Simulation summary

ordered Cd0.5Zn0.5S in P-4m2
functional: GLLB-SC
theoretical minimum vertical band gap: 2.719 eV

Hf2TaCu in P4/mmm
functional: HSE06
cell volume per atom: 18.9 Å³/atom

LaAgCuAl3 in P-6m2, at the lattice parameters of LaAgCuZn3
functional: r2SCAN
ρλ product along [001]: 26.27 10⁻¹⁶ Ω m²

SrMgSeTe in R3m
functional: r2SCAN
conduction-band effective mass: 0.40 m0

BeMgSn2P4 in I-42m
functional: SCAN
theoretical bandgap energy: 1.00 eV

TiZrSnS6 in Cm, +1.6% biaxial strain in the (001) plane, other dimensions held
functional: r2SCAN+D3(BJ)
elastic strain energy: 3.624 meV atom⁻¹
average in-plane stress (σxx + σyy)/2 (tensile > 0): 1.592 GPa

Ba3Ti2O7 in I4/mmm
functional: MACE-MPA-0 (machine-learned potential)
lowest q = 0 optical phonon frequency ν_opt (minus sign if imaginary): -196.7 cm⁻¹

ordered Mg0.5Hg0.5SnP2 in I-4, ε_[001] = +0.8%, uniaxial
functional: PBEsol
elastic strain energy: 0.240 meV atom⁻¹
uniaxial tensile stress (negative in compression): 0.391 GPa

PbSn4Te5 in R-3m
functional: r2SCAN
remark: doubtful
conduction-band effective mass: 0.13 m0

InAl2PAs2 in Imm2, at 0.5 GPa
functional: DSH
theoretical minimum vertical band gap: 2.471 eV

KAg2AsCl6 in R-3
functional: PET-MAD-S 1.6 (machine-learned potential)
G_Hill: 6.66 GPa
Young's modulus (Voigt–Reuss–Hill average): 17.61 GPa
elastic constant C11: 35.73 GPa
elastic constant C12: 17.98 GPa
elastic constant C13: 9.67 GPa
elastic constant C33: 17.23 GPa

KAuO2 in Cmcm, -0.75% biaxial strain in the (001) plane
functional: DSH
theoretical bandgap energy: 5.19 eV

ScPdCu in I4mm
functional: r2SCAN
E_f: -0.58 eV atom⁻¹

RuIrNi2Al4 in Pmm2
functional: MACE-MPA-0 (machine-learned potential)
remark: doubtful: the cell is unstable against strain in DFT
K0: 193 GPa

LaNbO4 in Cmc2_1
functional: rMS-RPBEl
E_f: -3.00 eV atom⁻¹

Mg2Sc2Ni in I4/mmm
functional: r2SCAN
E_f: -0.24 eV atom⁻¹